| formula | symmetry | case | theory | remark | result |
|---|---|---|---|---|---|
| Ag8Zn3Ga2 | C2/m | - | r²SCAN | - | resistivity times mean free path along worst axis 18.1 ×10⁻¹⁶ Ω m² |
| Pb2SnS2Cl2 | C2/m | - | r²SCAN+rVV10 | - | formation energy -0.9 eV/atom |
| Ti8TaNb6 | R-3 | - | r²SCAN | - | states at Fermi level with spin-orbit coupling 1.21 per eV per atom; cohesive energy with spin-orbit coupling 5.44 eV/atom |
| BaIr | P63/mmc | - | r²SCAN+rVV10 | - | interband ε2 (3 eV) 12; interband ε2 (5 eV) 4.6 |
| La6As3P2Te | C2/m | - | r²SCAN+rVV10 | - | interband ε2 (0.5 eV) 0.81; interband ε2 (0.75 eV) 0.29; interband ε2 (1 eV) 0.27; interband ε2 (1.25 eV) 1.1; interband ε2 (1.5 eV) 3.7; interband ε2 (2 eV) 7.6 |
| PdIrSbO6 | P-31c | 193Ir Mössbauer spectrum | r²SCAN | - | isomer shift against Ir metal (Ir) -0.32 mm/s |
| Sc2Co3Zn | R-3m | - | r²SCAN | - | interband ε2 (0.5 eV) 49; interband ε2 (0.75 eV) 35; interband ε2 (1 eV) 36; interband ε2 (1.25 eV) 32; interband ε2 (1.5 eV) 26; interband ε2 (2 eV) 19 |
| Hf3TaGa2 | Fmm2 | - | r²SCAN | - | mean Bader charge (Hf) 1.04 e; mean Bader charge (Ta) -0.25 e; mean Bader charge (Ga) -1.43 e |
| Sc4CoBi | C2/c | - | r²SCAN | - | nearest neighbours (Sc–Co) 2.60 Å; nearest neighbours (Sc–Bi) 3.07 Å |
| C12H11Cl2MnN5O | Cc | - | r²SCAN+rVV10 | - | site moments (Mn) 4.07 μB |
| YRhGa2 | Cmcm | - | r²SCAN | - | formation energy -0.9 eV/atom |
| ZnGa3Al4 | Pmna | - | r²SCAN | - | electrons per atom (filled shells, Al 3p) 2.0; band centre from the Fermi level (filled shells, Al 3p) -4.82 eV |
| LiPbInBr4 | P21/m | - | r²SCAN+rVV10 | - | field gradient Vzz (Li) -0.023 ×10²¹ V/m²; field gradient's asymmetry (Li) 0.20; quadrupole coupling size (Li) 0.022 MHz; highest NQR line (Li) 0.011 MHz; field gradient Vzz (Pb) 14.0 ×10²¹ V/m²; field gradient's asymmetry (Pb) 0.55 |
| Sr2MgAs2 | Ibam | - | r²SCAN+rVV10 | - | field gradient Vzz (Sr) -4.07 ×10²¹ V/m²; field gradient's asymmetry (Sr) 0.53; quadrupole coupling size (Sr) 30.0 MHz; highest NQR line (Sr) 4.89 MHz; field gradient Vzz (Mg) 0.49 ×10²¹ V/m²; field gradient's asymmetry (Mg) 0.20 |
| Pr2Ni12P7 | P-6 | - | r²SCAN | - | plasma frequency 2.06 eV; rms Fermi velocity 2.22 ×10⁵ m/s; resistivity times mean free path 28.4 ×10⁻¹⁶ Ω m²; lowest plasma frequency 1.39 eV; highest plasma frequency 2.98 eV; resistivity times mean free path along best axis 14.3 ×10⁻¹⁶ Ω m² |
| La2Rh3Au | R-3m | - | r²SCAN | - | resistivity times mean free path along worst axis 16.0 ×10⁻¹⁶ Ω m² |
| Fe3Ni4Pd | Pmma | - | r²SCAN | - | magnetic moment 1.5 μB/atom |
| BaCuPuSe4 | P21/m | - | r²SCAN+rVV10 | - | sizes of spin moments (with spin-orbit coupling, Pu) 4.26 μB; net spin moment (with spin-orbit coupling) 4.07 μB per formula unit |
| Ca2Zn6Sn3 | P-62m | - | r²SCAN | - | mean interband ε2 from 800 to 2500 nm 19 |
| Ca2Au7Zn | P-4m2 | - | r²SCAN | - | plasma frequency 4.84 eV; rms Fermi velocity 6.97 ×10⁵ m/s; resistivity times mean free path 15.9 ×10⁻¹⁶ Ω m²; lowest plasma frequency 4.59 eV; highest plasma frequency 5.31 eV; resistivity times mean free path along best axis 13.1 ×10⁻¹⁶ Ω m² |
| Mg2Pd3Au4 | C2/m | - | r²SCAN | - | formation energy -0.5 eV/atom |
| Mg3Ag4Al2 | C2/m | - | r²SCAN | - | absorption of a small sphere in water (400 to 700 nm) 9.6 μm²/μm³; absorption of a small sphere in water (700 to 1350 nm) 3.3 μm²/μm³ |
| NbPt3 | Pmmn | - | r²SCAN | - | elastic constant (C11) 432 GPa; elastic constant (C12) 174 GPa; elastic constant (C13) 201 GPa; elastic constant (C22) 461 GPa; elastic constant (C23) 185 GPa; elastic constant (C33) 430 GPa |
| TiPt2Au | Pmmn | - | r²SCAN | metallic, and in good metals electrons carry most of the heat | bulk over shear modulus 3.01; longitudinal sound speed 4.37 km/s; transverse sound speed 2.10 km/s; mean sound speed 2.36 km/s; Debye temperature 281 K; minimum lattice thermal conductivity 0.76 W/(m K) |
| Cd2GeP4 | Pnma | - | r²SCAN | - | bulk modulus 62 GPa |
| SrPd2P4 | Fddd | - | r²SCAN | - | volume 19 Å³/atom |
| Ca2Pt4AuSi3 | P-4m2 | - | r²SCAN | - | interband ε2 (0.5 eV) 62; interband ε2 (0.75 eV) 48; interband ε2 (1 eV) 30; interband ε2 (1.25 eV) 20; interband ε2 (1.5 eV) 20; interband ε2 (2 eV) 14 |
| MgCPH6Cl3 | P1 | - | r²SCAN+rVV10 | - | nearest neighbours (C–H) 1.09 Å; nearest neighbours (P–H) 1.39 Å; nearest neighbours (H–Cl) 2.35 Å; nearest neighbours (Mg–Cl) 2.48 Å |
| Ti2Nb4C3As3 | C2/c | - | r²SCAN | - | calculated band gap 0.0 eV |
| YPt4In | F-43m | - | r²SCAN | - | absorption of a small sphere in water (400 to 700 nm) 13 μm²/μm³; absorption of a small sphere in water (700 to 1350 nm) 4.6 μm²/μm³ |
| Sr2AgN | Cmcm | - | r²SCAN | metallic, and in good metals electrons carry most of the heat | bulk over shear modulus 1.79; longitudinal sound speed 3.87 km/s; transverse sound speed 2.19 km/s; mean sound speed 2.44 km/s; Debye temperature 251 K; minimum lattice thermal conductivity 0.55 W/(m K) |
| CuCoV2O7 | P1 | - | r²SCAN+U | - | other spins edge below the valence band top 0.11 eV; other spins edge above the conduction band bottom 1.22 eV |